r2SCAN meta-GGA gives Al2AgLaSi in Imm2 a reflectance (450 nm) of 54 %, a reflectance (550 nm) of 51 %, a reflectance (633 nm) of 49 % and a reflectance (650 nm) of 51 %.
r2SCAN meta-GGA predicts that PtMg2Ge in P63/mmc has a reflectance (450 nm) of 50 %, a reflectance (550 nm) of 53 %, a reflectance (633 nm) of 53 % and a reflectance (650 nm) of 53 %.
r2SCAN meta-GGA predicts that TiCuAl in P-62m has a reflectance (450 nm) of 50 %, a reflectance (550 nm) of 54 %, a reflectance (633 nm) of 56 % and a reflectance (650 nm) of 57 %.
r2SCAN meta-GGA gives Ag4Mg5Sc in P4/mmm a reflectance (450 nm) of 73 %, a reflectance (550 nm) of 68 %, a reflectance (633 nm) of 68 % and a reflectance (650 nm) of 68 %.
r²SCAN+rVV10 predicts that RhTiTe4 in C2/m has a reflectance (450 nm) of 48 %, a reflectance (550 nm) of 42 %, a reflectance (633 nm) of 45 % and a reflectance (650 nm) of 45 %.
r2SCAN meta-GGA gives Zn3Mg5 in P63/mcm a reflectance (450 nm) of 87 %, a reflectance (550 nm) of 87 %, a reflectance (633 nm) of 86 % and a reflectance (650 nm) of 86 %.
r2SCAN meta-GGA gives AuPd3La2 in Fmmm a reflectance (450 nm) of 50 %, a reflectance (550 nm) of 46 %, a reflectance (633 nm) of 45 % and a reflectance (650 nm) of 45 %.
r2SCAN meta-GGA gives Sc8As4S3 in C2/m a reflectance (450 nm) of 32 %, a reflectance (550 nm) of 32 %, a reflectance (633 nm) of 23 % and a reflectance (650 nm) of 23 %.
r2SCAN meta-GGA gives NdGa6 in P4/nbm a reflectance (450 nm) of 63 %, a reflectance (550 nm) of 62 %, a reflectance (633 nm) of 64 % and a reflectance (650 nm) of 64 %.
r2SCAN meta-GGA gives Nb3AlC2 in P63/mmc a reflectance (450 nm) of 51 %, a reflectance (550 nm) of 56 %, a reflectance (633 nm) of 62 % and a reflectance (650 nm) of 62 %.
r2SCAN meta-GGA gives LaNiZnSn2 in P4/nmm a reflectance (450 nm) of 51 %, a reflectance (550 nm) of 49 %, a reflectance (633 nm) of 53 % and a reflectance (650 nm) of 53 %.
r2SCAN meta-GGA gives Zn3Sc2Y3 in Immm a reflectance (450 nm) of 46 %, a reflectance (550 nm) of 50 %, a reflectance (633 nm) of 49 % and a reflectance (650 nm) of 50 %.
r2SCAN meta-GGA predicts that SnAlBa in P-6m2 has a reflectance (450 nm) of 36 %, a reflectance (550 nm) of 44 %, a reflectance (633 nm) of 44 % and a reflectance (650 nm) of 44 %.
r2SCAN meta-GGA gives AgPaSbN in P4/nmm a reflectance (450 nm) of 52 %, a reflectance (550 nm) of 51 %, a reflectance (633 nm) of 52 % and a reflectance (650 nm) of 51 %.
r2SCAN meta-GGA predicts that Sn3Ga2Sr2 in Cmcm has a reflectance (450 nm) of 53 %, a reflectance (550 nm) of 56 %, a reflectance (633 nm) of 56 % and a reflectance (650 nm) of 57 %.
r2SCAN meta-GGA predicts that Ba2Pd4ZnIn3 in P-4m2 has a reflectance (450 nm) of 44 %, a reflectance (550 nm) of 62 %, a reflectance (633 nm) of 69 % and a reflectance (650 nm) of 68 %.
r2SCAN meta-GGA gives Zr2Fe12P7 in P-6 a reflectance (450 nm) of 50 %, a reflectance (550 nm) of 51 %, a reflectance (633 nm) of 53 % and a reflectance (650 nm) of 53 %.
r2SCAN meta-GGA predicts that Zn2Pt5Ti in I4/mmm has a reflectance (450 nm) of 60 %, a reflectance (550 nm) of 62 %, a reflectance (633 nm) of 65 % and a reflectance (650 nm) of 65 %.
r2SCAN meta-GGA predicts that WMo4 in I4/m has a reflectance (450 nm) of 60 %, a reflectance (550 nm) of 58 %, a reflectance (633 nm) of 59 % and a reflectance (650 nm) of 59 %.
r2SCAN meta-GGA predicts that CuMg2Si in Amm2 has a reflectance (450 nm) of 67 %, a reflectance (550 nm) of 64 %, a reflectance (633 nm) of 59 % and a reflectance (650 nm) of 58 %.
r2SCAN meta-GGA predicts that Sn2Ir3Ca in P6/mmm has a reflectance (450 nm) of 44 %, a reflectance (550 nm) of 60 %, a reflectance (633 nm) of 62 % and a reflectance (650 nm) of 61 %.
r2SCAN meta-GGA gives ZnPt2PdMg2Sc2 in P-4m2 a reflectance (450 nm) of 38 %, a reflectance (550 nm) of 49 %, a reflectance (633 nm) of 70 % and a reflectance (650 nm) of 72 %.
r2SCAN meta-GGA predicts that AgPt8Y3 in R3m has a reflectance (450 nm) of 61 %, a reflectance (550 nm) of 59 %, a reflectance (633 nm) of 52 % and a reflectance (650 nm) of 51 %.
r2SCAN meta-GGA gives AlCa in Pmmn a reflectance (450 nm) of 55 %, a reflectance (550 nm) of 57 %, a reflectance (633 nm) of 59 % and a reflectance (650 nm) of 59 %.